The reaction [C4H9S]* + MoOCl4 → Cl* + [C4H9S]MoOCl3* at a full inhibitor layer of butanethiol (bound by BuSH → C4H9S* + ½ H2; 5.6 per nm²), less one molecule per cell, on pristine (100) surface of TiN (1.78 nm² cell) was studied in r2SCAN+rVV10 (remark: not checked against measurements; other bonds change too; the reference layer relaxed to a lower form), where its net reaction energy with reactants and products at infinite separation equals 0.44 eV.